First-principles data

* NaZnAs in P4/nmm, at 300 K: r²SCAN frequency ω at which the normalized cumulative κ_L reaches 50% 63 cm-1, frequency ω at which the normalized cumulative κ_L reaches 90% 152 cm-1
* DySI in Pmmn, at 300 K: r2SCAN+rVV10 frequency ω at which the normalized cumulative κ_L reaches 50% 54 cm-1, frequency ω at which the normalized cumulative κ_L reaches 90% 228 cm-1